DFT results

1. P-4m2 InGaAs2(001) [zincblende (100)] on I4/mcm RbN3(112): r²SCAN+rVV10 with HSE06 band edges valence band step from RbN<sub>3</sub> to InGaAs<sub>2</sub> 2.61 eV, conduction band step from RbN<sub>3</sub> to InGaAs<sub>2</sub> -2.39 eV